hexagonal NbAu2 (space group P6/mmm, #191); DFT-PBEsol; formation energy -0.2 eV per atom
tetragonal Hf2TaCN2 (space group I4/mmm, #139); optB88-vdW; electronic density of states near the Fermi level (within about 0.2 eV) 0.267 states/eV per atom
trigonal BaRhO6I (space group P312, #149), +4.5% shear strain between [11-20] and [0001]; DFT-HSE06; computed direct gap Eg,dir 3.578 eV
cubic CuGaAl (space group F-43m, #216); DFT-PBEsol (remark: without LO-TO splitting); highest-frequency Γ mode without LO–TO splitting 267 1/cm
cubic CaMgAgY (space group F-43m, #216), +2.4% uniaxial strain along [110]; DFT-PBEsol; electronic density of states near the Fermi level (within about 0.2 eV) 0.747 states/eV per atom; Fermi velocity averaged over the Fermi surface 3.971 10⁵ m/s; strain energy 2.644 meV per atom; uniaxial tensile stress (negative in compression) 1.371 GPa
tetragonal Ru4NiAl5 (space group P4/mmm, #123); DFT-PBEsol; lowest zone-center optical phonon frequency (negative if imaginary) 84.79 1/cm; phonon resistivity ρph perpendicular to c at T = 300 K 9.145 μΩ·cm; c-axis ρe-ph at 300 K 17.89 μΩ·cm; dimensionless electron–phonon coupling λel-ph 0.324; 300 K electron mean free path 8.582 nm
trigonal Sn3Ge4C (space group P3m1, #156), at 1.5 GPa; DFT-r2SCAN (remark: without LO-TO splitting); highest-frequency Γ mode without LO–TO splitting 583 1/cm
orthorhombic Cd5STe4 (space group Imm2, #44); optB86b-vdW (remark: doubtful: it includes the strain energy of another functional's geometry); formation energy -0.4 eV per atom
hexagonal Ba2Zn2SiGe (space group P-6m2, #187); DFT-r2SCAN; electronic density of states near the Fermi level (within about 0.2 eV) 0.213 states/eV per atom; Drude ħω_p (rms average over x, y and z) 1.950 eV; intraband plasma energy for polarisation parallel to the basal plane 2.261 eV; Drude plasma energy ħω_p along the c axis 1.088 eV; direction-averaged resistivity scaling figure of merit (ρ0λ) 64.89 10⁻¹⁶ Ω m²; ab-plane ρ × λ 50.24 10⁻¹⁶ Ω m²
tetragonal MgZr2Sn (space group I4/mmm, #139); DFT-r2SCAN; electronic density of states near the Fermi level (within about 0.2 eV) 0.559 states/eV per atom; Fermi velocity averaged over the Fermi surface 4.509 10⁵ m/s; Drude ħω_p (rms average over x, y and z) 3.998 eV; intraband plasma energy for polarisation parallel to the basal plane 4.596 eV; Drude plasma energy ħω_p along the c axis 2.393 eV; direction-averaged resistivity scaling figure of merit (ρ0λ) 16.33 10⁻¹⁶ Ω m²
tetragonal Y4FeRuNi2 (space group I4/mmm, #139); DFT-HSE06 (remark: doubtful: the cells may be in different spin or electronic states, so their differences needn't come from the stated change); largest normal-mode wavenumber at the simulation cell's Brillouin-zone center 219.0 1/cm; enthalpy of mixing ΔH_mix from the P4/mmm end members Y2RuNi and Y2FeNi 138.0 meV per atom
orthorhombic RbCa2TaO5 (space group Immm, #71); optB88-vdW; computed VBM–CBM gap 3.1 eV